Simulation summary

orthorhombic ZnSnN2 (Pca2_1, No. 29) | r2SCAN meta-GGA | configurational energy (Pna21 ordering taken as zero): 79.93 meV atom⁻¹